compound; space group; method; result; lab value
Mn2 Sn1 Zr1; Fm-3m; r2SCAN+rVV10; "ρ_calc 7.61 g/cc; formation energy ΔE_cp relative to the most competing phases 90 meV atom⁻¹; E_coh 4.33 eV per atom; total DOS at the Fermi energy 0.56 per eV per atom"; -
Cs2 O1; Pn-3m; GGA-PBE; "ρ_calc 3.41 g/cc; formation energy ΔE_cp relative to the most competing phases 248 meV atom⁻¹; E_coh 2.25 eV per atom; total DOS at the Fermi energy 0.30 per eV per atom"; "Cs2 O1 (R-3m): cohesive energy 179 kcal/mol (298 K); Cs2 O1 (hexagonal, R-3m): density 4.65 g/cm³ (298 K)"
Rb2 S4 Zn3; Ibam; GGA-PBE; "ρ_calc 3.67 g/cc; formation energy ΔE_cp relative to the most competing phases -20 meV atom⁻¹; E_coh 2.87 eV per atom"; -
Bi2MnO3F3; Cc; r2SCAN+rVV10; "ρ_calc 8.05 g/cc; formation energy ΔE_cp relative to the most competing phases 41 meV atom⁻¹; E_coh 4.35 eV per atom"; -